Computed values

Formula; Space group; Functional; E_form [eV/atom]
AgNi2Co3; P4/mmm; r²SCAN+rVV10; 0.18